| formula | symmetry | case | method | atomic volume [Å^3/atom] |
|---|---|---|---|---|
| HfNiGe | F-43m | -3.6% biaxial strain in the (001) plane | GGA-PBEsol | 15.4 |